Computed values

MoOI₂_ads → MoOI_ads + I_ads on silicon-terminated Mo₅Si₃(110) | rev-vdW-DF2 (remark: this method puts whole depositions too far uphill) | reaction energy (each species adsorbed separately): -0.12 eV
pristine (101̄0) facet of β-phase Si₃N₄, C atom (in C5H7O2; bonded to O and 2 C; one of 2 alike) of reacted acetylacetone (enol) (split into C5H7O2 (on Si) and H (on N)), coverage 0.76 per nm² | r2SCAN ΔSCF on r2SCAN+rVV10 geometries (remark: its lab check passed, but had no case like this; other products may be lower; less sure, as electrons probably drifted into a level that the hole pulls down) | core-level C 1s binding energy (from the vacuum level of the adsorbate-free surface, calibrated to one measured line): 292.40 eV
decomposition of adsorbed Ti(CH₃)Cl₃ to adsorbed Ti(CH₃)Cl₂ and adsorbed Cl on silicon-terminated C54 TiSi₂(111) with 17.6 preadsorbed hydrogen atoms per square nanometer, 1.36 nm² cell | rev-vdW-DF2 (remark: the layer has a lower arrangement that the search missed; the barrier may be far too high, as the path may not begin at the reactant's lowest pose; the saddle has no imaginary mode on a rigid slab; the surface itself rearranges; the search may have missed a lower arrangement of the layer; may include a further rebuilding of the surface) | Ti-Cl distance in the transition state (breaking bond): 2.63 Å | net Bader charge on the adsorbate in the transition state: -0.23 e | zero-point correction to the forward barrier: -0.05 eV
a-In-Zn-O (cation ratio In:Zn = 5:1), O atom (bonded to 3 In; 3.25 Å from the defect) at an O vacancy with one H 3.7 Å away (charge -1; as H on metal; the missing O was bonded to 3 In; the metals nearest to the vacant site are In at 1.9 Å, In at 2.0 Å, In at 2.4 Å, In at 2.7 Å and Zn at 4.0 Å) | HSE06 on r2SCAN geometries (remark: such values missed their lab check; a learned potential made the glass; the structure isn't a minimum in HSE06; it may ionize in a larger cell; metals trap two of the electrons, and in HSE06 such forms are almost never as stable as charge +1) | quadrupole coupling C_Q of ¹⁷O: 5.34 MHz
amorphous InGaZnO_x (In/Ga/Zn molar ratio 2/3/1), O atom (bonded to 2 In and 1 Zn; 3.67 Å from the defect) at an O vacancy holding two H (charge +2; as one H on metal and a hydroxyl; the missing O was bonded to 1 In, 2 Ga and 1 Zn; nearest metals Ga at 1.8 Å, Ga at 2.3 Å, In at 2.4 Å, Zn at 2.8 Å and Ga at 3.4 Å) | HSE06 on r2SCAN geometries (remark: such values missed their lab check; a learned potential made the glass) | quadrupole coupling C_Q of ¹⁷O: 7.34 MHz
gaseous ScMe, name: methylscandium | G0W0@ωB97X-D3(BJ)//ωB97X-D3(BJ) (remark: not checked against measurements; spin-contaminated) | binding energy of occupied level 1 (counted from the highest, with levels of like energy grouped): 6.1 eV | binding energy of occupied level 2 (counted from the highest, with levels of like energy grouped): 9.3 eV | binding energy of occupied level 3 (counted from the highest, with levels of like energy grouped): 13.4 eV | binding energy of occupied level 4 (counted from the highest, with levels of like energy grouped): 21.1 eV | binding energy of occupied level 5 (counted from the highest, with levels of like energy grouped): 38.6 eV | binding energy of occupied level 6 (counted from the highest, with levels of like energy grouped): 39.2 eV
a-In-Zn-O (cation ratio In:Zn = 2:1), In atom (bonded to 6 O; 3.67 Å from the defect) at an O vacancy with one H 3.3 Å away (charge -1; as H on metal; the missing O was bonded to 3 In and 1 Zn; the metals nearest to the vacant site are In at 1.8 Å, In at 1.9 Å, In at 2.0 Å, In at 3.4 Å and In at 3.5 Å) | r²SCAN (remark: such values missed their lab check, which had only other elements; a learned potential made the glass; metals trap two of the electrons, and in HSE06 such forms are almost never as stable as charge +1) | quadrupole coupling C_Q of ¹¹⁵In: -307 MHz | field-gradient asymmetry η: 0.57
pristine AlN(101̄0), N atom (in C10H24N3W; bonded to C and W) of reacted W(NtBu)2(NMe2)2 (split into C10H24N3W (on Al and N) and C2H6N (on Al)), coverage 0.59 per nm² | r2SCAN ΔSCF on r2SCAN+rVV10 geometries (remark: its lab check passed, but had no case like this; other products may be lower) | core-level N 1s binding energy (from the vacuum level of the adsorbate-free surface, calibrated to one measured line): 403.01 eV | core-level N 1s binding-energy shift (relative to the substrate's own line): 1.90 eV | initial-state part of the N 1s shift (relative to the substrate's own line): 2.36 eV | final-state (screening) part of the N 1s shift (relative to the substrate's own line): -0.46 eV
product-side complex on the gas-phase ligand-exchange pathway from MoBr₄ + SiH₂I₂ to MoBr₃I + SiH₂BrI, triplet | ωB97X-D3(BJ) | Mo-Br distance (bond that the reaction breaks): 2.79 Å | Mo-Br Mayer bond order (bond that the reaction breaks): 0.38 | Si-I distance (bond that the reaction breaks): 3.84 Å | Si-I Mayer bond order (bond that the reaction breaks): 0.00 | Mo-I distance (bond that the reaction forms): 2.56 Å | Mo-I Mayer bond order (bond that the reaction forms): 1.22
amorphous InGaZnO_x (In/Ga/Zn molar ratio 1/1/2), O atom (bonded to 2 In and 1 Ga; 2.98 Å from the defect) at an O vacancy holding one H (charge -1; as H on metal; the missing O was bonded to 2 In and 2 Zn; nearest metals Zn at 1.7 Å, Zn at 2.0 Å, In at 2.1 Å, In at 2.1 Å and In at 3.1 Å) | r²SCAN (remark: such values missed their lab check; a learned potential made the glass; it may ionize in a larger cell; metals trap two of the electrons, and in HSE06 such forms are almost never as stable as charge +1) | quadrupole coupling C_Q of ¹⁷O: 5.77 MHz | field-gradient asymmetry η: 0.07
monoclinic hafnium oxide, La incorporated on the Hf sublattice neighboring Li at an interstitial site (La_Hf–Liᵢ), charge +2, spin 1, about C1 symmetry, nucleus: O with 1 O at 2.10 Å and 4 Hf at 2.17 to 2.49 Å, 4.81 Å from the atom with the most spin | DD-PBE0 on HSE06 geometries | isotropic ¹⁷O hyperfine coupling a: -34.1 MHz | axial ¹⁷O hyperfine coupling b (A∥ = a + 2b): -37.8 MHz | quadrupole coupling eQVzz/h of ¹⁷O: -7.13 MHz | net spin on the atom (in its Voronoi cell): 0.459 electrons
diamond cubic silicon, substitutional Bi neighboring substitutional Sb (BiSi–SbSi), net spin 1 μB at charge +1 and 0 μB at charge 0 | DD-r2SCAN (remark: it has rearranged away from the named sites; the pair isn't bound at some charges; one vibration describes it poorly; from an extrapolated curve; such barriers missed their lab check, and real ones can be far lower) | classical capture barrier from the configuration-coordinate curves (electron capture at charge +1): 0.02 eV
the aqueous cleavage of the Zr-O bond of Zr(OH)2F-OZr(OH)3 (a cluster model of ZrO2) by OH⁻, 3 further explicit waters, etchant at 1 mol/L, hydrolysis | LC-ωPBE-D3(BJ)/SMD//B3LYP-D4 (remark: this method missed its lab check; the metal has fewer neighbors than in many solids, so may react far more easily than its film; the metal may hold too few waters; ωB97M-V's barriers on metals are below measured ones; forms with a further bridge, which can be much lower, were left out) | Gibbs energy barrier at 25 °C (largest rise from the reactants or any minimum reached first): 51.9 kJ/mol | log10 of the Eyring rate per bond in s⁻¹ (25 °C, 1 mol/L of etchant): 3.7
N dangling bond plus added H (two Si back-bonds) near the Si₃N₄/GaN polar-face interfaces, 3.3 Å into the amorphous Si3N4 from interface 1, the Ga face, (0001), of GaN against Si3N4 | HSE (remark: one site in one model) | net spin moment (charge state 0): 0.00 μB
Co diffusion along the coincidence interface of Cu(111) with N-terminated wurtzite AlN(000-1), matched at 13:9 surface cells, rotated by 13.9°, AlN strained by -2.2% and -2.2% | GGA-PBEsol (remark: the same calculation in r2SCAN missed its lab check; an idealized interface; the cell's two interfaces act on each other across the thin layer) | migration barrier of the pair of substitutional Co and a vacancy on Cu sites (along [-101]): 1.32 eV | migration barrier of the pair of substitutional Co and a vacancy on Cu sites (along [1-21]): 1.32 eV
3C-gallium phosphide, Re incorporated on the Ga sublattice (ReGa), net spin 0 μB at charge 0 and 1 μB at charge -1 | DD-r2SCAN (remark: from an extrapolated curve; such barriers missed their lab check, and real ones can be far lower) | classical capture barrier from the configuration-coordinate curves (electron capture at charge 0): 0.24 eV
a-Ga-Zn-O (cation ratio Ga:Zn = 5:1), O atom (bonded to 3 Ga; 3.06 Å from the defect) at interstitial H (charge +1; as a hydroxyl; nearest metals Ga at 2.5 Å, Ga at 2.6 Å, Ga at 3.1 Å, Ga at 3.4 Å and Ga at 3.5 Å) | r²SCAN (remark: such values missed their lab check; a learned potential made the glass) | quadrupole coupling C_Q of ¹⁷O: 4.89 MHz | field-gradient asymmetry η: 0.49
supported Zn_2 cluster on bare InP(110), unreacted with the surface | r2SCAN+rVV10 (remark: this method missed its lab check) | energy of the heaped or upright form less the flat-lying form: 0.55 eV
an extra Ga atom in amorphous Ga2O3, charge +1, mean over cells' lowest sites | r²SCAN (remark: this method missed its lab check; a learned potential made the glass; charge or spin leaves the guest in some cells) | distance from Ga to its nearest atom: 1.90 Å
HfZrO4 in Pc, La on Hf's site next to Ta on Hf's site, polar orthorhombic phase, Hf and Zr in alternate (001) planes, charge +1, spin 1/2, about C1 symmetry, nucleus: Hf with 7 O at 2.03 to 2.26 Å, 2.1 Å from the atom with the most spin | r2SCAN on HSE06 geometries (remark: a lower, rearranged state exists) | net spin on the atom (in its Voronoi cell): -0.011 electrons
vanadium nitride in P6̄m2, Si incorporated on the vanadium sublattice (Si_V) | optB86b-vdW on r2SCAN geometries (remark: not checked against measurements) | solution energy (against bulk Si and bulk V): 3.78 eV
ZrSSe monolayer on a GaSe monolayer in AbbA BcA stacking, with ZrSSe ordered Se-Zr-S from the bottom, sites lettered from the bottom, anions in capitals, strained to a common lattice | LDA (remark: not checked against measurements) | valence band maximum relative to the vacuum above: -5.875 eV | conduction band minimum relative to the vacuum above: -5.391 eV
an O vacancy with added 2 F near the interface of SiO2 on Si0.5Ge0.5(001) strained to Si, 0.3 Å into the Si0.5Ge0.5 from interface 1 | HISS (remark: one site in one model; one charge is only metastable; the same calculation in HSE06 missed its lab check) | transition level above valence band of Si0.5Ge0.5 (+2/+1): -0.14 eV | transition level above valence band of Si0.5Ge0.5 (+2/0): -0.81 eV | transition level above valence band of Si0.5Ge0.5 (+1/0): -1.49 eV
zinc telluride in F4̄3m, S_Te at the Zn core of the 30° Shockley partial dislocation, Burgers vector 1/6⟨112⟩, line along ⟨110⟩, glide plane (111), core structure: glide set, unreconstructed, one defect per 17.3 Å of line | r²SCAN (remark: this method missed its lab check in Si) | binding energy to the dislocation (positive if they attract, charge 0): 0.20 eV
RuO2 in P42/mnm, Cl trapped at a vacancy of Ru, Cl next to 1 O | r²SCAN (remark: run without spin, though r2SCAN would give the crystal moments) | vibrational energy ħω of Cl in the fixed host (lowest of three modes): 31 meV | vibrational energy ħω of Cl in the fixed host (middle of three modes): 31 meV | vibrational energy ħω of Cl in the fixed host (highest of three modes): 51 meV
the reaction AlBr2* → AlBr* + Br* on W(110) | optB88-vdW//rev-vdW-DF2 (remark: the same calculation in rev-vdW-DF2 missed its lab check; a bond is so stretched that an adsorbate may be little more than its pieces) | activation barrier from the adsorbed reactant: 0.00 eV
H loss from Si₃H₈* to give SiH₃SiHSiH₃* and H* on the Si-terminated (110) facet of Mo₃Si already carrying 8.9 Cl adatoms per nm², 1.35 nm² cell | optB88-vdW//rev-vdW-DF2 (remark: the same calculation in rev-vdW-DF2 missed its lab check on clean surfaces' barriers; the layer rearranges into a higher form than its reference, and a lower one may exist; the saddle has no imaginary mode on a rigid slab; the barrier may be too low, as DFT didn't follow the whole path; the saddle is mainly another motion than the bond's breaking) | reverse activation barrier from the separately adsorbed products: 1.87 eV
a-Ga-Zn-O (cation ratio Ga:Zn = 1:1), O atom (bonded to 1 Ga and 2 Zn; 3.25 Å from the defect) at an O vacancy (charge +2; the missing O was bonded to 3 Ga; nearest metals Ga at 1.8 Å, Ga at 1.8 Å, Ga at 2.3 Å, Zn at 3.3 Å and Zn at 3.4 Å) | r²SCAN (remark: such values missed their lab check; a learned potential made the glass; includes a lasting rearrangement of the glass) | quadrupole coupling C_Q of ¹⁷O: 5.41 MHz | field-gradient asymmetry η: 0.31
reaction HCOOH* → CHOH* + O* on Ru(0001) precovered with 0.6 p-cymene per nm², 1.59 nm² cell, cymene: p-cymene | RPBE//rev-vdW-DF2 (remark: not checked against measurements; an adsorbed state may be short-lived) | reaction energy (each species adsorbed separately): -0.17 eV
(111) surface of germanium with one H atop every top-layer Ge atom, etch step (*Ge)2GeI2 → the surface without it + GeI2(g) (GeI2 leaving; once the site has reacted with 1 HI), 1.25 nm² cell | r2SCAN+rVV10 (remark: not checked against measurements; the product is barely a minimum) | reaction energy (to the adsorbed products, before desorption): 1.50 eV
unmodified rhenium (0001), ordered monolayer of the thiol C12H26S (R-SH → RS* + ½ H2, R = dodecyl), 4.36 molecules per nm², 2 per cell | BEEF-vdW on rev-vdW-DF2 geometries (remark: not checked against measurements) | reaction energy per molecule (from the uncoated surface and the gas, negative if favourable): -2.42 eV | work function of the uncoated surface: 5.24 eV
non-crystalline As₂Se₃, one Ar atom | transition-state theory on r2SCAN+rVV10 (remark: not checked against measurements; a learned potential made the glass; uncertain by an order of magnitude or more; a real film may be far more permeable; in some cells one of the path's saddles is unconfirmed, so the barrier may be too low, or a lower path may be missing, or the top is approximate, as no saddle converged) | log10 of the permeability in mol/(m s Pa) (dilute gas, 25 °C, median over 5 cells): -31.0 | log10 of the permeability in mol/(m s Pa) (dilute gas, 200 °C, median over 5 cells): -24.7 | log10 of the permeability in mol/(m s Pa) (dilute gas, 400 °C, median over 5 cells): -21.5